Calculated properties

## low-density a-InGaZnO₄ (ρ = 5.53 g/cm³), O atom (bonded to 2 In and 1 Ga; 2.53 Å from the defect) at an O vacancy holding one H (charge -1; as H on metal; the missing O was bonded to 1 In and 2 Ga; nearest metals Ga at 1.6 Å, In at 2.1 Å, Ga at 2.5 Å, Zn at 3.4 Å and In at 3.5 Å)
DFT-r2SCAN results
remark: such values missed their lab check; a learned potential made the glass; metals trap two of the electrons, and in HSE06 such forms are almost never as stable as charge +1; includes a lasting rearrangement of the glass
¹⁷O NMR quadrupolar coupling parameter C_Q: 3.84 MHz
η (EFG): 0.43